DFT results

When Nb4SiC5 [R3m] (on the lattice of Ge4SiC5) is calculated with MS1, the DOS near E$_{F}$ (about ±0.2 eV) is 0.560 states/eV per atom.
We ran DFT-PBEsol on Mn2CoSi3 [Cmmm] (remark: not the ground state) and found that its DOS near E$_{F}$ (about ±0.2 eV) is 0.741 states/eV per atom, its spin polarization ratio near the Fermi energy is -42.47 %, its max. atomic spin moment m$_{s}$ is 1.647 Bohr magnetons, its spin-orbit-induced magnetic anisotropy energy (positive for an easy axis) is -0.024 meV atom⁻¹, its magnetocrystalline anisotropy energy density (positive for an easy axis) is -0.290 MJ/m³ and its orbital contribution to the magnetic moment of the most magnetic element is 0.020 Bohr magnetons.
When Ir$_{2}$Cu$_{3}$Al$_{3}$ [P3m1] is calculated with DFT-PBEsol, the DOS near E$_{F}$ (about ±0.2 eV) is 0.341 states/eV per atom.
We ran hybrid DFT (HSE06) on Cr$_{3}$Pt$_{7}$ [C2/m] and found that its DOS near E$_{F}$ (about ±0.2 eV) is 0.604 states/eV per atom, its spin polarization ratio near the Fermi energy is 41.96 % and its max. atomic spin moment m$_{s}$ is 3.500 Bohr magnetons. When Cr0.3Pt0.7 (alloy, Cu3Au type, Pm-3m) is measured, the ordered moment is 2.56 μB (for Cr, 298 K, Cr moment assumed equal on Cr and Pt sites, neutron diffraction and magnetization).